- ordered Ta$_{0.5}$Nb$_{0.5}$Se$_4$ [P422], (100) surface plane, 11.8 Å thin film: MACE-MPA-0 (machine-learned potential) E$_{surf}$ 0.06 J m-2
- Ti$_2$Ni [I4/mmm], (101) surface plane, 14.2 Å thin film: GGA-PBEsol E$_{surf}$ 2.48 J m-2
- B19 TiAu [Pmma], (100) surface plane, 9.2 Å thin film: AM05 (remark: doubtful: it includes the strain energy of another functional's geometry) E$_{surf}$ 1.92 J m-2
- Cr$_2$InCl$_6$ [P$\bar{3}$1m], (11$\bar{2}$0) surface plane, 12.4 Å thin film: r2SCAN+rVV10 (remark: doubtful: it includes the strain energy of another functional's geometry) E$_{surf}$ 0.21 J m-2
- MgZrNi$_2$ [Amm2], (010) surface plane, 5.0 Å thin film: SevenNet-0 (machine-learned potential) E$_{surf}$ 1.63 J m-2
- CaHg$_2$ [P6/mmm], (11$\bar{2}$0) surface plane, 4.9 Å thin film: HSE (remark: doubtful: it includes the strain energy of another functional's geometry) E$_{surf}$ 0.63 J m-2
- Nb$_8$Mn [I4/mmm], (100) surface plane, 14.5 Å thin film: optB88-vdW (remark: doubtful: it includes the strain energy of another functional's geometry) E$_{surf}$ 2.57 J m-2
- K$_2$MgSnTe$_4$ [I$\bar{4}$2m], (100) surface plane, 8.6 Å thin film: PET-OMat-S+D3(BJ) (machine-learned potential) E$_{surf}$ 0.32 J m-2
- ErCu2In [Fm-3m], (110) surface, 9.2 Å film: GGA-PBEsol E$_{surf}$ 1.19 J m-2
- Ca$_2$ZrO$_4$ [Pbam], (010) surface plane, 14.7 Å thin film: rigid-ion Morse (force field) E$_{surf}$ 1.44 J m-2
- Hf2ZrNbN3 [R3m], (11-20) surface, 7.9 Å film: r2SCAN+rVV10+SOC E$_{surf}$ 2.63 J m-2
- Zr$_3$Au$_3$Cu$_2$ [P$\bar{6}$2m], (10$\bar{1}$0) surface plane, 17.8 Å thin film: r²SCAN E$_{surf}$ 1.73 J m-2